First-principles data

Compound; Case; Method; Ionization potential (IP) [eV]
InP; (110) film, about 10 Å thick, with N for the outermost P; PBEsol; 4.79